First-principles data

We ran r²SCAN on SiC [P63mc] (6H phase, stretched in the [0001] direction, transverse and shear stresses relaxed) and found that its transverse strain (along [2-1-10], at 15% tensile strain) is -0.4 %, its transverse strain (along [2-1-10], at 15.7% tensile strain) is -0.4 %, its transverse strain (along [2-1-10], at 16.2% tensile strain) is -0.4 %, its transverse strain (along [2-1-10], at 16.9% tensile strain) is -0.4 % and its transverse strain (along [2-1-10], at 17.5% tensile strain) is -0.3 %.